Calculated properties

| crystal | symmetry | case | theory | result |
|---|---|---|---|---|
| hafnium titanate | P-4m2 | fixed HfZrO4 cell | GGA-PBEsol | average nearest-neighbor distance 2.005 angstrom; mean Ti-site bond distance (CN = 4) 1.983 angstrom |
| Cd7S6Se | R3m | -1.5% (0001) biaxial strain, out-of-plane dimension fixed | GGA-PBE | average nearest-neighbor distance 2.552 angstrom; minimum first-shell distance around Cd 2.540 angstrom; longest Cd–neighbour distance in the first coordination sphere 2.654 angstrom |